ScNiGeSi (space group Cmcm); r2SCAN meta-GGA; mass per unit volume 5.48 g/cc; energy relative to competing phases 98 meV atom⁻¹; cohesive energy 4.94 eV/atom; N(E<sub>F</sub>) 0.38 per eV per atom
Na<sub>7</sub>LiGe<sub>2</sub>O<sub>8</sub> (space group P1); r2SCAN meta-GGA; mass per unit volume 3.17 g/cc; energy relative to competing phases 5 meV atom⁻¹; cohesive energy 4.10 eV/atom
LiFeSe2 (space group I-42d); r2SCAN meta-GGA; mass per unit volume 3.97 g/cc; cohesive energy 3.62 eV/atom
NaNiInF<sub>6</sub> (space group P312); r2SCAN+U; mass per unit volume 4.27 g/cc; energy relative to competing phases 20 meV atom⁻¹
Ti<sub>2</sub>TaAlC<sub>2</sub> (space group P6<sub>3</sub>/mmc); r2SCAN meta-GGA; mass per unit volume 6.98 g/cc; energy relative to competing phases -15 meV atom⁻¹; N(E<sub>F</sub>) 0.38 per eV per atom
Lu<sub>2</sub>CdTiO<sub>6</sub> (space group Pm); r2SCAN meta-GGA; mass per unit volume 7.62 g/cc; energy relative to competing phases 51 meV atom⁻¹; cohesive energy 6.27 eV/atom
Mn<sub>3</sub>SiN<sub>4</sub> (space group P-43m); r2SCAN meta-GGA; mass per unit volume 4.79 g/cc; energy relative to competing phases 99 meV atom⁻¹; cohesive energy 4.90 eV/atom; N(E<sub>F</sub>) 0.19 per eV per atom
YAgZnAs<sub>2</sub> (space group P3m1); r2SCAN+rVV10; mass per unit volume 6.57 g/cc; cohesive energy 3.81 eV/atom